Formula & Symmetry & System & Method & Remark & Energy of substitution [eV] \\
\hline
CaTlI3 & - & Cd substituting for Tl in a sheet, 1 in 6 & r²SCAN & - & 1.35 \\
Pt4SSe6Te & P1, triclinic & Sb_S defect, 1 in every 4 substituted & optB88-vdW & doubtful: it includes the strain energy of another functional's geometry & 0.53 \\
Ba4Hf3O10 & I4/mmm & Pb substituting for Ba (9-fold site), 1 in 8 & PET-OMAD-S+D3(BJ) (machine-learned potential) & - & 3.95 \\
Ga5Al3Se4S4 & P3m1, trigonal & Sb_S defect (site 1 of 4), 1 in every 12 substituted & PET-OMat-S+D3(BJ) (machine-learned potential) & - & 2.87 \\
Zn2VO4 & Imma, orthorhombic & Au_Zn defect (4-fold site), 1 in every 8 substituted & GGA-PBEsol & doubtful: the cell isn't fully relaxed & 3.20 \\
AlF3 & Pm-3m & Ga substituting for Al, 1 in 16 & HSE & - & 3.96 \\
Mg2TiPd9 & P4/mmm & Sc substituting for Ti, 1 in 4 & rev-vdW-DF2 & doubtful: it includes the strain energy of another functional's geometry & -0.61 \\
MoI3 & Pmmn & Br substituting for I (site 2 of 4), 1 in 24 & rVV10 & - & -0.31 \\
SrCaSn2O6 & Pmn2_1, orthorhombic & Cl_O defect (site 4 of 4), 1 in every 24 substituted & r²SCAN+rVV10 & doubtful: it includes the strain energy of another functional's geometry & 4.22 \\
ilmenite-type ZnGeO3 & - & Pt_Zn defect, 1 in every 8 substituted & r²SCAN & - & 4.98 \\
IrRh3 & I4/mmm, tetragonal & Au_Rh defect (site 1 of 2), 1 in every 24 substituted & OFR2 & doubtful: it includes the strain energy of another functional's geometry & 0.72 \\
Cd2Ge2P3As & C2, monoclinic & Si_As defect, 1 in every 4 substituted & rev-vdW-DF2 & doubtful: it includes the strain energy of another functional's geometry & 1.22 \\